Calculated properties

With HSE06 (relaxed in HSE06), we obtain for the O-site Cl dopant in a-InGaZnO4 (3 K/ps quench) (averaged over sites) (remark: a learned potential made the glass; not checked against measurements; some of its traps are shallow in r2SCAN, and may ionise in a larger cell) a transition level ε(-/+) measured down from the CBM of -0.76 eV.